When orthorhombic intermetallic Ti2NbAl3 in Cmmm, no. 65 is calculated with HSE06 (remark: without LO-TO splitting), the highest-frequency Γ mode without LO–TO splitting is 328 cm-1. We ran r²SCAN on trigonal Al2NP in P3m1, no. 156 (+0.8% (11-20) biaxial strain) (remark: without LO-TO splitting) and found that its highest-frequency Γ mode without LO–TO splitting is 652 cm-1. We ran PBEsol on RbMgAuSe2 in P2/c (remark: doubtful: it relaxed to a cell whose proportions differ from the given one's by over 8%; without LO-TO splitting) and found that its highest-frequency Γ mode without LO–TO splitting is 327 cm-1. We ran PBEsol on trigonal intermetallic Nb2W3Mo4 in P-3m1, no. 164 (remark: without LO-TO splitting) and found that its highest-frequency Γ mode without LO–TO splitting is 254 cm-1.